DFT-HSE06 gives Sn3WSSe7 (space group Pm) a calculated electronic band gap of 0.00 eV.